HSE run on ordered MnAl₀.₂₅Ga₀.₇₅Ge (I4mm, tetragonal) (remark: doubtful) finished: formation enthalpy = -0.06 eV/atom
PET-OMAD-S (machine-learned potential) run on CdN₆ (C2, monoclinic) finished: formation enthalpy = 0.36 eV/atom; vs experiment: CdN6 (Pbca): formation enthalpy = 107.8 kcal/mol, or 0.6678 eV/atom (298 K)
PET-MAD-S 1.6 (machine-learned potential) run on Ta2Mo9 (P-1) finished: formation enthalpy = -0.09 eV/atom
MACE-MPA-0 (machine-learned potential) run on CsSrBr₃ (R3c, rhombohedral) (remark: doubtful) finished: formation enthalpy = -2.18 eV/atom